Simulation summary

wurtzite AlN (P63mc), Pd-for-Al substitution (Pd_Al), M_tot = 2 μ_B at q = +1, M_tot = 3 μ_B at q = 0 / DFT-r2SCAN (remark: this method missed its lab check) / transition level above valence band (+1/0): 0.78 eV / transition level below conduction band (+1/0): 4.13 eV